First-principles data

* CaCu₂S₂ (P3̄m1): PBEsol, with HSE06's band energies acoustic phonon contribution to electron resistivity (to the nearest 5%) 0.0 %, basal-plane electron mobility (tetragonal, trigonal or hexagonal crystal) 300 cm2/V·s
* CuBS2 (I-42d), carriers: electrons: PBEsol, with HSE06's band energies acoustic phonon contribution to electron resistivity (to the nearest 5%) 30 %, HSE06 electron DOS effective mass 0.43 m_0
* KNbTe₂ (P6₃/mmc), carriers: electrons: PBEsol, with HSE06's band energies acoustic phonon contribution to electron resistivity (to the nearest 5%) 10 %, HSE06 electron DOS effective mass 2.82 m_0
* ZnO (P4₂/mnm), carriers: electrons: PBEsol, with HSE06's band energies acoustic phonon contribution to electron resistivity (to the nearest 5%) 0.0 %, HSE06 electron DOS effective mass 0.26 m_0
* chalcopyrite CuAlS2 (I-42d), carriers: electrons: PBEsol, with HSE06's band energies acoustic phonon contribution to electron resistivity (to the nearest 5%) 5 %, HSE06 electron DOS effective mass 0.50 m_0
* 2H-PbI2 (P-3m1), carriers: electrons: PBEsol, with HSE06's band energies acoustic phonon contribution to electron resistivity (to the nearest 5%) 5 %, HSE06 electron DOS effective mass 0.44 m_0
* CaMg₂Sb₂ (P3̄m1), carriers: electrons: PBEsol, with HSE06's band energies acoustic phonon contribution to electron resistivity (to the nearest 5%) 10 %, HSE06 electron DOS effective mass 0.99 m_0